{"compound": "Al2In2PNSb2", "space_group": "Pmm2", "system": "1/1 superlattice", "method": "PET-OMat-S (machine-learned potential)", "V/N [Å³/atom]": 24}